compound & symmetry & system & theory & work function Φ [eV] \\
\hline
Y5Ru2 & C2/c & (11-1) surface & r2SCAN & 3.04 \\
Sr8Fe3N8 & C2/m & (11-1) surface & r2SCAN & 2.23 \\
HfRh3Ge2 & P63/mmc & (10-14) surface & r2SCAN & 4.44 \\
Ti₅Si₄ (031) & Pnma & - & r2SCAN & 4.17 \\